Calculated properties

We ran HSE06 ΔSCF on r2SCAN+rVV10 geometries on a surface N atom (bonded to H and Si, and to Si of the adsorbate; donating an H bond to N; level with the adsorbate-free surface's top heavy atom) beside the adsorbed product of the step N-H* + SiMe2(NMe2)2 → N-SiMe2(NMe2)* + HNMe2 on (0001) surface of β-Si$_{3}$N$_{4}$ with NH$_{2}$ and NH coverages of 6.0 and 6.0 nm⁻² (coverage 0.67 per nm²) (remark: its lab check passed, but had no case like this; the product may have lower forms) and found that its core-level N 1s binding energy (from the vacuum level of the adsorbate-free surface, calibrated to one measured line) is 401.16 eV and its core-level N 1s binding-energy shift (relative to the substrate's own line) is 0.72 eV.

We ran HSE06 ΔSCF on r2SCAN+rVV10 geometries on an N atom (in C11H24N3Zr; bonded to 2 C and Zr; N-C 1.44 Å, N-Zr 2.08 Å) of reacted ZrCp(NMe2)3 (turned into C11H24N3Zr (with H from the slab, on O)) on amorphous SiO2 with 4.1 OH per nm² (coverage 0.69 per nm²) (remark: its lab check passed, but had no case like this; one small patch, and a learned potential made the glass; the surface is metastable, as it has a lower form; other products may be lower) and found that its core-level N 1s binding energy (from the vacuum level of the adsorbate-free surface, calibrated to one measured line) is 402.33 eV.